Calculated properties

1. SnPbO₂ in Pm, No. 6, superlattice, 1/1 stacking: r2SCAN+rVV10 mean distance from Sn to its 3 nearest neighbours 2.134 Å, mean distance from Pb to its 3 nearest neighbours 2.308 Å